LC-ωPBE + transition-state theory with a kT/h prefactor predicts that near-interface V_O, SiO<sub>2</sub> on the polar faces of Al<sub>0.25</sub>Ga<sub>0.75</sub>N (3.0 Å into the amorphous SiO2 from interface 1, the metal face, (0001), of Al0.25Ga0.75N against SiO2, total charge 0, reaction: Si-Si + a free H atom → Si• + H-Si, or a bridge of H) (remark: one path at one site in one model; not checked against measurements) has a log10 k<sub>f</sub> (k<sub>f</sub> in s⁻¹, ZPE-corrected) at 125 °C of 9.8, a log10 k<sub>f</sub> (k<sub>f</sub> in s⁻¹, ZPE-corrected) at 400 °C of 11.3, a log10 k<sub>r</sub> (s⁻¹, ZPE-corrected, T = 125 °C) of 5.1 and a log10 k<sub>r</sub> (s⁻¹, ZPE-corrected, T = 400 °C) of 8.5.
HSE06 + transition-state theory with a kT/h prefactor predicts that V_O close to an interface of Si(001)/SiO<sub>2</sub>/Al-doped HfO<sub>2</sub> (0.8 Å into the amorphous SiO2 from interface 2, the first interface of SiO2 with HfO2, total charge 0, reaction: Si-Si + H2 → Si-H + H-Si) (remark: one path at one site in one model; an end point may not be fully relaxed; may include a change elsewhere in the stack; more than one step, with one saddle converged; not checked against measurements) has a log10 k<sub>f</sub> (k<sub>f</sub> in s⁻¹, ZPE-corrected) at 125 °C of -20.9 and a log10 k<sub>f</sub> (k<sub>f</sub> in s⁻¹, ZPE-corrected) at 400 °C of -6.9.
r²SCAN + transition-state theory with a kT/h prefactor gives near-interface V_N, SiO<sub>2</sub> on the polar faces of GaN (0.7 Å into the GaN from interface 2, the N face, (000-1), of GaN against SiO2, total charge +2, reaction: H in the N vacancy → the vacancy + H on a nearby anion) (remark: one path at one site in one model; may include a change elsewhere in the stack; not checked against measurements) a log10 k<sub>f</sub> (k<sub>f</sub> in s⁻¹, ZPE-corrected) at 125 °C of -5.8, a log10 k<sub>f</sub> (k<sub>f</sub> in s⁻¹, ZPE-corrected) at 400 °C of 2.1, a log10 k<sub>r</sub> (s⁻¹, ZPE-corrected, T = 125 °C) of -8.7 and a log10 k<sub>r</sub> (s⁻¹, ZPE-corrected, T = 400 °C) of 0.4.